Relaxed structures from a DFT study of the recoil ejection of Cl from the surface of initially bare Mo(100), then modified (added Cl: 7.6 per nm²)

They can include metastable forms, forms that only their symmetry keeps from distorting, and reference structures, such as a clean host or a free molecule. Many lattices were held, and may come from another functional. Learned potentials proposed many of the starting structures, and made any amorphous part.

A slab (6 Cl and 56 Mo atoms), relaxed in r2SCAN with the first 16 atoms held:
62
Lattice="8.8926 0 0 0 8.8926 0 0 0 25.4" pbc="T T F"
Mo 2.223 0 2
Mo 6.67 0 2
Mo 0 2.223 2
Mo 4.446 2.223 2
Mo 2.223 4.446 2
Mo 6.67 4.446 2
Mo 0 6.67 2
Mo 4.446 6.67 2
Mo 0 0 3.572
Mo 4.446 0 3.572
Mo 2.223 2.223 3.572
Mo 6.67 2.223 3.572
Mo 0 4.446 3.572
Mo 4.446 4.446 3.572
Mo 2.223 6.67 3.572
Mo 6.67 6.67 3.572
Mo 2.219 0.005 5.117
Mo 6.67 0.005 5.113
Mo 0.004 2.218 5.117
Mo 4.446 2.218 5.113
Mo 2.219 4.452 5.117
Mo 6.67 4.451 5.113
Mo 0.004 6.664 5.117
Mo 4.446 6.665 5.113
Mo 0.003 0.002 6.71
Mo 4.445 0 6.698
Mo 2.221 2.221 6.71
Mo 6.671 2.223 6.698
Mo 0.003 4.448 6.71
Mo 4.445 4.446 6.698
Mo 2.221 6.668 6.71
Mo 6.671 6.669 6.698
Mo 4.45 2.239 8.237
Mo 6.666 4.431 8.237
Mo 4.45 6.685 8.237
Mo 6.666 8.877 8.237
Mo 8.889 2.229 8.264
Mo 2.227 4.441 8.264
Mo 8.889 6.675 8.264
Mo 2.227 8.887 8.264
Mo 6.655 2.23 9.808
Mo 4.461 4.44 9.809
Mo 6.655 6.676 9.809
Mo 4.462 8.886 9.809
Mo 2.229 2.225 9.854
Mo 8.887 4.445 9.854
Mo 2.229 6.671 9.854
Mo 8.887 8.891 9.854
Mo 6.684 0.13 11.294
Mo 4.432 2.093 11.294
Mo 6.684 4.576 11.294
Mo 4.432 6.54 11.294
Mo 2.19 0.242 11.396
Mo 0.033 1.981 11.396
Mo 2.19 4.688 11.396
Mo 0.033 6.427 11.396
Cl 7.375 3.226 13.183
Cl 3.74 3.443 13.184
Cl 7.375 7.672 13.183
Cl 3.74 7.89 13.184
Cl 1.112 1.111 13.425
Cl 1.112 5.558 13.425
